compound  space group  method  volume [Å³/atom]
monoclinic RuYCaSrO6  P21, No. 4  DFT-r2SCAN  13.2